{"formula": "ScCN2F", "sg": "Cmcm", "xc": "LDA", "lowest q = 0 optical phonon frequency ν_opt (minus sign if imaginary) [cm^-1]": 168.1}
{"formula": "LiNbO3", "sg": "P-1", "observed": "LiNbO3 (R3c): refractive index 2.2 (at 1060 nm, 298 K)", "xc": "HSE06+BSE", "binding energy of the first direct exciton [eV]": 1.087, "photon energy of the first optically allowed exciton resonance [eV]": 4.141, "n_BSE(589 nm)": 2.174}
{"formula": "Cd7Se4Te3", "sg": "R3m", "xc": "MACE-MPA-0 (machine-learned potential)", "volume [A^3/atom]": 25.9}
{"formula": "Mg3PdZn2", "sg": "P4/mmm", "xc": "r2SCAN", "volume [A^3/atom]": 16.7}
{"formula": "La2AlNiO6", "sg": "C2/m", "xc": "r2SCAN", "remark": "doubtful: the cell and its end members may not have kept one structure", "E_mix (ref. LaNiO3 and LaAlO3, both Imma) [meV per atom]": 24.33}
{"formula": "Sr2ZnO2Br2", "sg": "C2/m", "xc": "PBEsol", "lowest q = 0 optical phonon frequency ν_opt (minus sign if imaginary) [cm^-1]": 60.48, "mean electronic dielectric constant ε∞": 3.885, "n∞ (orientational average)": 1.971}
{"formula": "HfZrSiP", "sg": "R3m", "xc": "LAK", "volume [A^3/atom]": 19.6}
{"formula": "RbK3Na2As2", "sg": "P3m1", "case": "-2% axial strain in the [11-20] direction", "xc": "HSE06", "calculated lowest direct bandgap [eV]": 0.667, "strain energy Es [meV per atom]": 1.267, "tension-positive uniaxial stress [GPa]": -0.611}
{"formula": "Cu2AsTe", "sg": "P-6m2", "xc": "HSE06", "remark": "without LO-TO splitting", "highest-frequency Γ mode without LO–TO splitting [cm^-1]": 210}
{"formula": "Cs3Rb5S4", "sg": "Pm", "xc": "PBEsol", "volume [A^3/atom]": 36.2}
{"formula": "RbMoSeO6", "sg": "P312", "xc": "HSE06", "remark": "doubtful: a missing or small moment may come from starting with too little spin, or none", "calculated energy band gap [eV]": 0.00}
{"formula": "LiBeSb", "sg": "P4/nmm", "xc": "PBEsol", "ΔHf [eV/atom]": -0.01}